[TASK on r2SCAN+rVV10 geometries] 2H-MoTe2 (P63/mmc) with a substitutional Re_Mo density of 2.6×10²⁰ cm⁻³ (2% of the Mo sublattice), bulk layered material, dopants in the neutral charge state, periodically repeated, pristine-host r2SCAN+rVV10 cell, C2v (mm2) point symmetry at the dopant site, without SOC (remark: not checked against measurements; another form is close in energy, and other methods may prefer it): total magnetization per dopant atom = 1 μ_B, Re magnetic moment = 0.60 μ_B, magnetic moment on the neighbours of Re = -0.05 μ_B